Simulation summary

rocksalt NaCl (001), film 11.2 angstroms in thickness | PBEsol | surface energy 0.2 J m⁻²; vs lab value: surface energy 0.3 J/m² ((001) face, extrapolated to 0 K, cleavage or contact angle)
ordered W0.75Mo0.25C (#187), neutral molybdenum monovacancy (V_Mo), 32-atom supercell, elemental reference states | LDA (remark: doubtful: it includes the strain energy of another functional's geometry) | formation energy 6.6 eV
Al2AgSrSi (#44) | PBEsol | volume per atom 20 Å³ per atom
Al2BaS2Se2 (#66), phosphorus substitutional on sulfur (P_S), 1 out of 8 | r2SCAN+D4 | total spin magnetic moment of the cell 1 Bohr magnetons | largest on-site spin moment 0.428 Bohr magnetons
BiSc4Te2Se (#10), iodine substitutional on selenium (I_Se), 1 out of 4 | r2SCAN | DOS within ~0.4 eV of E_F 0.595 states/eV per atom
Al2NbTa2 (100) (#127), film 13.9 angstroms in thickness | r2SCAN | surface energy 2.8 J m⁻²
epsilon-SnCu3 (001) (#59), film 4.8 angstroms in thickness | vdW-DF2 | electron work function 4.7 eV
Ir10Ta3Hf3 (#10) | PBEsol | DOS within ~0.4 eV of E_F 0.506 states/eV per atom | energy of mixing ΔE_mix (reference states: Hf3Ir5 and Ta3Ir5, both in space group Pbam) 6.769 meV atom⁻¹
Ni2Fe3 (100) (#53), film 6.0 angstroms in thickness | PBEsol | surface energy 2.5 J m⁻²
Sc3IrRh2Sn3 (P-62m), (10-10) surface, 12.8 Å film | TM (remark: doubtful: it includes the strain energy of another functional's geometry) | surface energy 1.7 J m⁻²
GaAuZr (11-20) (#187), film 6.5 angstroms in thickness | HISS (remark: doubtful: it includes the strain energy of another functional's geometry) | surface energy 1.9 J m⁻²
Bi3Se4 (#166), gallium substitutional on bismuth (Ga_Bi) (site 2 of 2), 1 out of 12 | rev-vdW-DF2 | DOS within ~0.4 eV of E_F 0.321 states/eV per atom
Ga2Ca2Sr (#127) | MACE-MPA-0 (machine-learned potential) (remark: doubtful: it relaxed to a cell whose proportions differ from the given one's by over 8%; without LO-TO splitting) | top zone-centre optical mode 167 1/cm
NiTa (001) (#129), film 5.8 angstroms in thickness | PBEsol | electron work function 4.6 eV
IrYb (110) (#221), film 13.9 angstroms in thickness | r2SCAN | electron work function 3.6 eV
RuMnLaP2 (#119) | MACE-MPA-0 (machine-learned potential) (remark: doubtful: it relaxed to a cell whose proportions differ from the given one's by over 8%) | volume per atom 17 Å³ per atom